We ran HSE06+D3(BJ) on VBr3 in C2/m (magnetic moments reversed on every other (100) plane) and found that its net magnetization is 0.00 Bohr magnetons per atom.

When C6N6Te3 in P2_1/m (keeping the C6N6Se3 lattice) is calculated with rVV10, the harmonic average of the effective mass of holes over crystal directions is 0.604 m₀.

When K4Te3Se in Pm is calculated with PBEsol, the polycrystalline longitudinal elastic wave velocity vl is 2.805 km s⁻¹, the polycrystalline shear wave velocity is 1.610 km s⁻¹ and the Debye temperature ΘD from the average sound velocity is 166.9 K.

We ran HSEsol on Co5NiCu4 in P3m1 and found that its volume is 11.2 Å^3/atom.

We ran PBEsol on V2Cu3Ni3 in Pmmm (+3.6% strain along [010], no Poisson relaxation) and found that its mean NN distance is 2.518 angstrom, its d_min(Cu–first shell) is 2.524 angstrom and its maximum first-shell Cu–neighbour separation r_max is 2.672 angstrom.

We ran r²SCAN on V4GaS8 in F-43m ((001) in-plane biaxial strain of +1.5%) and found that its crystal density is 3.868 g/cm3, its mean NN distance is 2.271 angstrom, its d_min(Ga–first shell) is 2.286 angstrom, its maximum first-shell Ga–neighbour separation r_max is 2.286 angstrom and its strain component in the direction normal to (001) is -1.244 %.

When Ni3Au3Sn2 in Pm ((001) in-plane biaxial strain of +1.6%) is calculated with PBEsol, the volume is 15.5 Å^3/atom.

We ran HSE06 on Cu2CrSe4 in P-42m and found that its calculated electronic band gap is 0.77 eV.